polar orthorhombic (Pca21) Hf0.5Zr0.5O2 with Y on 12.5% of the cation sites and Mo on 6.25% of the cation sites (stress-free, one quasi-random Hf13Zr13Y4Mo2O64 cell) was studied in r²SCAN+rVV10, where its cell volume normalized per cation site equals 34.19 Å3 and its average anion off-centering along the polar direction, relative to the fluorite sites equals 0.264 angstrom. HfO2:(Y,V) in the polar Pca2₁ phase, on 3.12% and 3.12% of cation sites respectively (σ = 0, one Hf30YVO64 SQS supercell, coherent polarization reversal with polar/spacer layer exchange) was studied in r²SCAN+rVV10 (remark: another path to the same state is lower), where its cell volume per cation at the saddle point equals 35.21 Å3 and its calculated energy band gap (at the transition state) equals 2.4 eV. ZrO2:(Mg,W) in the polar Pca2₁ phase, on 6.25% and 6.25% of cation sites respectively (σ = 0, one Zr28Mg2W2O64 SQS supercell, coherent polarization reversal with polar/spacer layer exchange) was studied in r²SCAN+rVV10 (remark: the band's highest image may be no saddle; another path to the same state is lower), where its cell volume per cation at the saddle point equals 36.58 Å3 and its calculated energy band gap (at the transition state) equals 3.4 eV. Within r²SCAN+rVV10, polar orthorhombic (Pca21) ZrO2 with Ga on 6.25% of the cation sites and compensating vacancies on 1.56% of the O sites (clamped to the polar phase's (111) plane at +1% biaxial strain, in its own lowest orientation, one quasi-random Zr30Ga2O63 cell) is found to have a cell volume normalized per cation site of 34.04 Å3 and a σ_in-plane, mean (+ tensile, − compressive) of 2.5 GPa. polar orthorhombic (Pca21) HfO2 with Gd on 6.25% of the cation sites and compensating vacancies on 1.56% of the O sites ((001) film, +2% biaxial strain, Hf30Gd2O63 SQS cell, homogeneous polarization switching with polar and spacer layers interchanged) was studied in r²SCAN+rVV10 (remark: 4f levels left out), where its cell volume per cation at the saddle point equals 34.83 Å3 and its calculated energy band gap (at the transition state) equals 3.8 eV. Within r²SCAN+rVV10, polar orthorhombic (Pca21) HfO2 with Eu on 18.8% of the cation sites and compensating vacancies on 4.69% of the O sites (relaxed lattice parameters and positions (zero stress), one Hf26Eu6O61 SQS, no configurational averaging) (remark: the polar phase is strongly distorted; a more distorted form of the stress-free polar phase is lower) is found to have a cell volume normalized per cation site of 34.58 Å3 and an average anion off-centering along the polar direction, relative to the fluorite sites of 0.186 angstrom. wurtzite AlN with In on 12.5% of the cation sites and La on 12.5% of the cation sites (stress-free, one quasi-random Al36In6La6N48 cell, lowest unconstrained path found for polarization reversal in 48 formula units) was studied in r²SCAN+rVV10, where its cell volume per cation at the saddle point equals 24.69 Å3, its c/a ratio at the transition state equals 1.643 and its calculated energy band gap (at the transition state) equals 2.4 eV. Sr-substituted Zn0.67Mg0.33O in the rocksalt structure (Sr cation-site fraction 4.17%) (relaxed lattice parameters and positions (zero stress), one Zn30Mg16Sr2O48 SQS, no configurational averaging) was studied in r²SCAN+rVV10, where its cell volume normalized per cation site equals 19.59 Å3. Within r²SCAN+rVV10, wurtzite AlN co-doped with Zn (8.33% of cation sites) and Zr (8.33% of cation sites) ((0001) film with ε_xx = ε_yy = +2% in the film plane, one Al40Zn4Zr4N48 SQS supercell, all dipoles reversed together via the layered hexagonal structure) is found to have a cell volume per cation at the saddle point of 19.99 Å3, a c/a ratio at the transition state of 1.373 and a calculated energy band gap (at the transition state) of 2.2 eV. Within r²SCAN+rVV10, polar orthorhombic (Pca21) ZrO2 with La on 6.25% of the cation sites and compensating vacancies on 1.56% of the O sites ((111)-oriented film at 0% biaxial strain, single Zr30La2O63 special quasirandom structure, lowest unconstrained polarization-switching path found for 32 formula units) is found to have a cell volume per cation at the saddle point of 34.52 Å3 and a calculated energy band gap (at the transition state) of 4.1 eV. Within r²SCAN+rVV10, wurtzite Al0.67Sc0.33N co-doped with Zn (8.33% of cation sites) and Si (8.33% of cation sites) (0 GPa, one Al24Sc16Si4Zn4N48 quasirandom supercell, spatially uniform +P to −P switching through P6_3/mmc) is found to have a cell volume per cation at the saddle point of 21.94 Å3, a c/a ratio at the transition state of 1.268 and a calculated energy band gap (at the transition state) of 1.7 eV. wurtzite Al0.75Sc0.25N co-doped with Mg (2.08% of cation sites) and Zr (2.08% of cation sites) (stress-free, single Al34Sc12ZrMgN48 special quasirandom structure, lowest-barrier path found without constraints for polarization reversal in 48 formula units) was studied in r²SCAN+rVV10, where its cell volume per cation at the saddle point equals 22.93 Å3, its c/a ratio at the transition state equals 1.523 and its calculated energy band gap (at the transition state) equals 3.1 eV. Within r²SCAN+rVV10, antipolar orthorhombic (Pbca) ZrO2 with N on 1.56% of the anion sites and H on 1.56% of the anion sites (stress-free, Zr32O62NH cell) is found to have a cell volume normalized per cation site of 33.69 Å3. Within r²SCAN+rVV10, polar orthorhombic (Pca21) HfO2 with Gd on 12.5% of the cation sites and compensating vacancies on 3.12% of the O sites ((001) film at +2% biaxial strain, one quasi-random Hf28Gd4O62 cell, uniform polarization reversal with the polar and spacer layers swapping roles) (remark: 4f levels left out) is found to have a cell volume per cation at the saddle point of 35.02 Å3 and a calculated energy band gap (at the transition state) of 4.4 eV. Within r²SCAN+rVV10, wurtzite AlN with Ca on 2.08% of the cation sites and O on 2.08% of the anion sites (stress-free, one quasi-random Al47CaN47O cell, lowest unconstrained path found for polarization reversal in 48 formula units) is found to have a cell volume per cation at the saddle point of 21.35 Å3, a c/a ratio at the transition state of 1.612 and a calculated energy band gap (at the transition state) of 4.2 eV. Ca-doped wurtzite ZnS with Ca on 4.17% of cation sites (0 GPa, one Zn46Ca2S48 quasirandom supercell, spatially uniform +P to −P switching through P6_3/mmc) was studied in r²SCAN+rVV10, where its cell volume per cation at the saddle point equals 39.64 Å3, its c/a ratio at the transition state equals 1.469 and its calculated energy band gap (at the transition state) equals 1.9 eV. Within r²SCAN+rVV10, polar orthorhombic (Pca21) Hf0.5Zr0.5O2 with Sc on 12.5% of the cation sites and compensating vacancies on 3.12% of the O sites ((001) film at +2% biaxial strain, one quasi-random Hf14Zr14Sc4O62 cell, uniform polarization reversal with oxygen crossing the cation planes, through Pbcm) is found to have a cell volume per cation at the saddle point of 33.63 Å3 and a calculated energy band gap (at the transition state) of 3.6 eV. Within r²SCAN+rVV10, polar orthorhombic (Pca21) Hf0.5Zr0.5O2 with Ba on 3.12% of the cation sites and compensating vacancies on 1.56% of the O sites (0% biaxial strain relative to the polar phase's (001) plane, lowest-energy orientation for this phase, one Zr16Hf15BaO63 SQS cell) is found to have a cell volume normalized per cation site of 33.83 Å3 and a σ_in-plane, mean (+ tensile, − compressive) of 0.1 GPa. polar Pca2₁ ZrO2 with cation-site Al and anion-site Cl fractions of 3.12% and 1.56% respectively (σ = 0, one Zr31AlO63Cl SQS supercell, coherent polarization reversal with polar/spacer layer exchange) was studied in r²SCAN+rVV10, where its cell volume per cation at the saddle point equals 34.28 Å3 and its calculated energy band gap (at the transition state) equals 4.6 eV. Within r²SCAN+rVV10, wurtzite AlN co-doped with Ca (4.17% of cation sites) and Ge (4.17% of cation sites) (0 GPa, one Al44Ca2Ge2N48 quasirandom supercell, spatially uniform +P to −P switching through P6_3/mmc) is found to have a cell volume per cation at the saddle point of 20.09 Å3, a c/a ratio at the transition state of 1.293 and a calculated energy band gap (at the transition state) of 3.0 eV. Within r²SCAN+rVV10, Ca/Nb-codoped HfO2 in the antipolar Pbca phase, 3.12 cation% Ca and 6.25 cation% Nb (relaxed lattice parameters and positions (zero stress), one Hf29Nb2CaO64 SQS, no configurational averaging) is found to have a cell volume normalized per cation site of 32.89 Å3. wurtzite GaN co-doped with Be (16.7% of cation sites) and Hf (16.7% of cation sites) (0 GPa, one Ga32Be8Hf8N48 quasirandom supercell, spatially uniform +P to −P switching through P6_3/mmc) was studied in r²SCAN+rVV10, where its cell volume per cation at the saddle point equals 22.30 Å3, its c/a ratio at the transition state equals 1.437 and its calculated energy band gap (at the transition state) equals 1.6 eV. Within r²SCAN+rVV10, zinc blende AlN co-doped with 12.5% Be and 12.5% Hf on the cation sites (relaxed lattice parameters and positions (zero stress), one Al36Be6Hf6N48 SQS, no configurational averaging) is found to have a cell volume normalized per cation site of 21.25 Å3. antipolar orthorhombic (Pbca) ZrO2 with N on 3.12% of the anion sites and Cl on 3.12% of the anion sites (unstrained Zr32O60N2Cl2 supercell) was studied in r²SCAN+rVV10, where its cell volume normalized per cation site equals 34.33 Å3.